Calculated properties

MACE-MPA-0 (machine-learned potential) predicts that Mn5Fe7Co2Ge2 [Pm] has a formation energy from the elements of -0.01 eV atom⁻¹.
SevenNet-l3i5 (machine-learned potential) predicts that AcLaTl2Te3Se [Pm] has a formation energy from the elements of -1.24 eV atom⁻¹.
PET-OMat-S+D3(BJ) (machine-learned potential) predicts that W3Se5Te [Cm] has a formation energy from the elements of -0.47 eV atom⁻¹.
TM predicts that TiPt2Cu [I4/mmm] (remark: doubtful: it includes the strain energy of another functional's geometry) has a formation energy from the elements of -0.74 eV atom⁻¹.
vdW-DF-cx predicts that Ti5Si [Cmmm] (remark: doubtful: it includes the strain energy of another functional's geometry) has a formation energy from the elements of -0.30 eV atom⁻¹.
When ZrSiO4 (I41/amd) is measured, the formation enthalpy is -2031.2 kJ/mol (α, 298 K). MACE-MPA-0+D3(BJ) (machine-learned potential) gives zircon (ZrSiO4) a formation energy from the elements of -3.34 eV atom⁻¹.
r2SCAN-L predicts that Ca3Mg4 [P63/m] (remark: doubtful: it includes the strain energy of another functional's geometry) has a formation energy from the elements of -0.01 eV atom⁻¹.
r2SCAN+rVV10 gives RaCoO6At [P312] a formation energy from the elements of -1.34 eV atom⁻¹.
LDA gives Ag4Hg2Sn2Se7S [Pm] (remark: doubtful: it includes the strain energy of another functional's geometry) a formation energy from the elements of -0.13 eV atom⁻¹.
r2SCAN predicts that ScFe2SiC [Cmcm] has a formation energy from the elements of -0.39 eV atom⁻¹.
N12 predicts that BaSrZrS2Te2 [Cmcm] has a formation energy from the elements of -1.55 eV atom⁻¹.
r2SCAN+SOC predicts that Pd8AuIn2 [Immm] has a formation energy from the elements of -0.31 eV atom⁻¹.
PET-OMAD-S (machine-learned potential) predicts that Sc3Au2Cu [P-3m1] has a formation energy from the elements of -0.65 eV atom⁻¹.
r2SCAN+rVV10 predicts that Ti3Ta3Ge4 [Amm2] (remark: doubtful: it includes the strain energy of another functional's geometry) has a formation energy from the elements of -0.60 eV atom⁻¹.
HSE06 gives PtPd3P [C2/m] (remark: doubtful: it includes the strain energy of another functional's geometry) a formation energy from the elements of -0.54 eV atom⁻¹.
SOGGA predicts that IrRhZnGa [F-43m] (remark: doubtful: it includes the strain energy of another functional's geometry) has a formation energy from the elements of -0.50 eV atom⁻¹.